DFT results

| Compound | Symmetry | System | Theory | Remark | Result |
|---|---|---|---|---|---|
| Au2Be | I4/mmm | single-crystalline, (001) top surface, I ∥ [100], specularity parameter p = 0 at all surfaces | r2SCAN + a Boltzmann size-effect model | not checked against measurements; its bulk resistivity comes from a calculation that missed its lab check | 295 K resistivity of a 5 nm-thick film 15.4 uOhm cm; 295 K resistivity of a 10 nm-thick film 11.9 uOhm cm; 295 K resistivity of a 20 nm-thick film 9.96 uOhm cm |
| a parallel bilayer of WSe2 in AbA BcB stacking | - | at +2% biaxial strain, sites lettered from the bottom, anions in capitals | rev-vdW-DF2 | not checked against measurements; sensitive to the choice of valence shells | vertical distance between the nearest atomic planes of adjacent layers 3.151 Å |
| Si(111) with one H bonded to every outermost Si atom | - | etch step (*Si)SiH2Cl → *SiH + SiHCl(g) (SiHCl leaving), cell area 1.15 nm² | rev-vdW-DF2//r2SCAN+rVV10 | r2SCAN+rVV10 missed its lab check on desorption | energy of reaction with the products at infinite separation 2.26 eV |
| thermal ALD of iridium on Ir(111) with IrCl(CO)3 as the precursor, followed by O2 and then NH3 | - | doses: 10 Pa for 2 s then 100 Pa for 10 s then 100 Pa for 10 s, with 5 s purges | a mean-field microkinetic model on rev-vdW-DF2 (worse than guessing on published processes) | this model missed its lab check; the model has no sink for the precursor's carbon, so any that stays limits growth; no growth of Ir; that may be false, as this functional puts deposition too far uphill | net growth per cycle of iridium at a deposition temperature of 100 °C 0.00 atoms/nm² |
| monoclinic hafnia | - | nearest-neighbor C_O–Ta_Hf pair, defect charge +2, O site with CN = 3, C1 point symmetry | r2SCAN meta-GGA | - | C-O bond distance at the defect site 1.449 Å; total magnetic moment (spin contribution) 1 μ_B |
| InGaZnO4 (R3m) with Si on 25% of the Ga sites (3.1×10²¹ cm⁻³) | - | crystal with Ga and Zn in separate layers, periodic array of neutral dopants, at the undoped r2SCAN lattice, no spin-orbit coupling | r2SCAN meta-GGA | not checked against measurements | Fermi level relative to the conduction band minimum in the rigid-band model of the undoped host with the same number of electrons 1.979 eV; rigid-band density of states at the Fermi level of the undoped host at the same electron concentration 3.4e+21 per eV per cm³ |
| a shorted capacitor of tetragonal (P4mm) BaTiO3 (001) between O-ended RuO2(110) electrodes | - | 11 cation planes thick, ending in TiO2, rutile RuO2 strained to fit the film, abrupt single-domain model | HSE06 band edges on the r2SCAN+rVV10 line-up | this method missed its lab check; sensitive to spin | electron barrier height for polarization directed away from the interface 1.43 eV; Φn (P pointing toward the interface) 1.43 eV; depth of the valence-band maximum below the electrode Fermi level (P away from the interface) 1.86 eV; depth of the valence-band maximum below the electrode Fermi level (P toward the interface) 1.86 eV |
| amorphous silicon oxycarbide with 9% C and no H (modelled as Si42C10O64) | - | reaction Si-C + NH3 → Si-NH2 + H-C of one molecule with one Si-C bond, at one 1.89 Å bond picked as typical, with the attacked Si bonded to 2 O and 2 C, and the leaving C to 4 Si at angles of 84°, 103° and 112° to the bond | r2SCAN+rVV10 | barely checked against measurements; the glass is a bond-switching model; probably about 0.2 eV too low, to judge by coupled cluster on molecules | transition-state energy relative to the gas-phase molecule and pristine glass 3.49 eV |
| a 5-atom Cu cluster on bare β-Si3N4(0001) | - | lowest form found, unreacted with the surface | rev-vdW-DF2 | the same calculation in r2SCAN+rVV10 missed its lab check; the program warned about an electronic state; the surface is metastable, as it has a lower form | cluster binding energy per atom vs. separated adatoms on the surface (positive = bound) 0.30 eV; energy cost of splitting off one atom as an isolated adatom 0.42 eV; formation energy per metal atom (reference: bulk metal) 0.18 eV; per-atom atomisation energy of the adsorbed cluster into gas-phase atoms, leaving the clean slab 3.42 eV; energy to split into supported clusters of 3 and 2 atoms 0.60 eV |
| post-reaction complex of the ligand exchange MoOF4 + AlH3 → MoH(O)F3 + AlH2F in the gas phase | - | multiplicity: singlet | r2SCAN-D4//ωB97X-D3(BJ) (ωB97X-V for some structures) | not checked against measurements | ΔH_298 with respect to the isolated reactants -217.9 kJ mol⁻¹ |
| gas-phase reaction Mo(NtBu)2(NMe2)2 + SiH4 → Mo(NtBu)2H(NMe2) + SiH3(NMe2) | - | - | transition-state theory on r2SCAN-D4//ωB97M-V | not checked against measurements; a lower saddle may have been missed | log10(k′/s⁻¹), with k′ the pseudo-first-order rate constant at 100 Pa co-reactant and 200 °C -3.8; log10(k′/s⁻¹), with k′ the pseudo-first-order rate constant at 100 Pa co-reactant and 300 °C -2.9; log10(k′/s⁻¹), with k′ the pseudo-first-order rate constant at 100 Pa co-reactant and 400 °C -2.3 |
| amorphous solid Al3Zr | - | quenched from the melt | DFT (PBEsol) | a learned potential made the glass | shortest d(Zr–Zr) 3.03 Å; minimum Zr–Al interatomic distance 2.67 Å; shortest d(Al–Al) 2.48 Å |